Calculated properties

1. Zr4MnRh3 (1 1 0) surface (space group P4/mmm), 6.8 Å film: HSE06 WF 3.9 eV
2. PtAu3, (11-20) film, about 7 Å thick ({110} on the underlying cubic axes), with Pd for the outermost Au: r2SCAN WF 4.7 eV
3. Co2Ag2Cu, (001) slab, about 11 Å thick (on the ordered crystal's own axes), with In for the outermost Ag: HSE06 WF 4.1 eV
4. RuInI6 (space group C2), isolated sheet, 2 layers: LDA WF 5.4 eV